Simulation summary

Within r2SCAN, the (11-20) surface of NaLuSe2 (R-3m) (10.0 Å film) is found to have a surface energy σ of 0.83 J m⁻².